Formula & Space group & Case & Method & Remark & Result \\
\hline
diamond cubic elemental silicon & Fd-3m, No. 227 & Sb_Si–Cl_i pair, charge 0, C1 symmetry & r²SCAN & may depend on the cell's size and k-points & Cl–Si bond length at the defect 2.080 Å; total spin moment m_spin 0 μB \\
monoclinic HfO2 & P21/c & interstitial Hf, net spin 0 μB at charge 0 and 1 μB at charge -1 & HISS & a lower electronic state was found; from an extrapolated curve; such barriers missed their lab check, and real ones can be far lower & classical activation energy for electron capture at charge 0, from the CC diagram 0.03 eV; ΔE_b for e⁻ capture (Marcus), initial charge state 0 0.01 eV \\
amorphous 1:1:2 indium-gallium-zinc oxide & - & In atom (bonded to 5 O; 2.96 Å from the defect) at an O vacancy holding one H (charge -1; as H on metal; the missing O was bonded to 2 Ga and 1 Zn; nearest metals In at 1.8 Å, Zn at 2.1 Å, Ga at 2.7 Å, In at 3.0 Å and Ga at 3.1 Å) & HSE06 on r2SCAN geometries & such values missed their lab check, which had only other elements; a learned potential made the glass; it may ionize in a larger cell; metals trap two of the electrons, and in HSE06 such forms are almost never as stable as charge +1; the sign means little, as η is near 1 & nuclear quadrupole interaction constant C_Q(¹¹⁵In) -247 MHz \\
c-indium sesquioxide & - & point defect S_O, in its lowest form at each charge & r²SCAN & not checked against measurements & algebraically smallest eigenvalue of P_ij, the elastic dipole tensor, in the 0 charge state (positive if the crystal expands) 10.8 eV; middle principal value of the elastic dipole tensor P_ij at q = 0 (positive = expands the crystal) 12.9 eV; highest principal component of the elastic dipole tensor, P_max (charge state 0, positive for expansion of the host) 19.9 eV \\
a-HfO2/a-InGa3Zn2O8 interface with a nearby oxygen vacancy & - & 6.3 Å into the amorphous InGa3Zn2O8 from interface 2, at a site bonded to 3 Ga + 1 Zn & r²SCAN & one site in one model; a nearby site is lower; a lower state of another sort isn't counted; a lower structure may be missing; the same calculation in HSE06 missed its lab check & effective correlation energy U_eff at charge state +1 -0.98 eV \\
the aqueous cleavage of the Ge-Si bond of Ge(SiH3)2(OH)-SiH3 (a cluster model of SiGe) by HF & - & 3 further explicit waters, etchant at 1 mol/L, direct path with no adduct & r2SCAN-D4/SMD//B3LYP-D4 & this method missed its lab check & free energy of the pre-reaction complex with respect to the isolated reactants at 25 °C 14.9 kJ mol⁻¹; relative Gibbs energy of the TS at 25 °C (Ge-F formation, Ge-Si cleavage and 2 H transfers, separated reactants = 0) 150.0 kJ mol⁻¹; Gibbs free energy of the product complex relative to the separated reactants at 25 °C 0.5 kJ mol⁻¹ \\
SiF2CH3 on the Mo/Si-terminated (110) surface of tetragonal MoSi2 & - & - & optB88-vdW//rev-vdW-DF2 & the same calculation in rev-vdW-DF2 missed its lab check & energy of formation from CH4(g), SiH4(g), HF(g) and H2(g) -3.41 eV \\
antipolar Pbca-HfO2 with 3.12% of the host cations replaced by nickel and 1.56% of the oxygen sites left vacant to compensate & - & stress-free, one quasi-random Hf31NiO63 cell & LDA & not checked against measurements & energy above the polar orthorhombic phase (Pca2_1) -9.7 meV per formula unit \\